DFT results

r2SCAN+rVV10 gives the reaction N-H* + N-Hf(NMe2)3* → (N)2Hf(NMe2)2* + HNMe2 (later ligand exchange; following N-H* + Hf(NMe2)4 → N-Hf(NMe2)3* + HNMe2; the grafted Hf is bonded to one NH and one NH2 of the surface) on NH2/NH-terminated β-Si3N4(0001) (6.0 NH2 nm⁻², 6.0 NH nm⁻²) (1.50 nm² supercell) a QTAIM (Bader) charge of the reacting H atom at the transition state of 0.48 e and a QTAIM (Bader) charge of the reacting Hf atom at the transition state of 2.50 e.
r2SCAN+rVV10 gives the reaction O-H* + O-Ru(EtCp)* → (O)2Ru* + EtCpH (later ligand exchange; following O-H* + Ru(EtCp)(dmpd) → O-Ru(EtCp)* + Hdmpd; the grafted Ru is bonded to one O and one OH of the surface; dmpd = 2,4-dimethylpentadienyl) on a-SiO2 surface, OH coverage 4.1 nm⁻² (1.45 nm² supercell) (remark: one patch of a glass that a learned potential made) a QTAIM (Bader) charge of the reacting H atom at the transition state of 0.22 e, a QTAIM (Bader) charge of the reacting O atom at the transition state of -1.38 e and a QTAIM (Bader) charge of the reacting Ru atom at the transition state of 0.94 e.
r2SCAN+rVV10 predicts that the reaction O-H* + SiH2(NEt2)2 → O-SiH2(NEt2)* + HNEt2 (first ligand exchange) on hydroxylated m-ZrO2(-111) (4.5 bridging OH nm⁻²) (1.33 nm² supercell) has a QTAIM (Bader) charge of the reacting H atom at the transition state of 0.54 e, a QTAIM (Bader) charge of the reacting Si atom at the transition state of 3.09 e and a QTAIM (Bader) charge of the reacting N atom at the transition state of -1.40 e.
r2SCAN+rVV10 gives the reaction O-H* + HfCl4 → O-HfCl3* + HCl (first ligand exchange) on hydroxylated m-HfO2(001) (7.6 bridging OH nm⁻²) (1.06 nm² supercell) (remark: the saddle covers only a later part of the step) a QTAIM (Bader) charge of the reacting H atom at the transition state of 0.46 e, a QTAIM (Bader) charge of the reacting Hf atom at the transition state of 2.58 e and a QTAIM (Bader) charge of the reacting Cl atom at the transition state of -0.52 e.